Calculated properties

[r²SCAN, on the structure from PBE] KNaSe3 (Cmc21): high-frequency dielectric constant calculated with r2SCAN = 6.07
[DFT (r2SCAN)] LaAgNb4O12 (P2): ρ = 5.55 g/cm³, cohesion energy = 6.55 eV atom⁻¹
[DFT (r2SCAN)] Li15SnSb2 (P-3m1): E_f = -0.42 eV atom⁻¹
[r²SCAN+rVV10, from the optical spectrum] KCu8Se8 (P-3m1): ωp,intra = 3.06 eV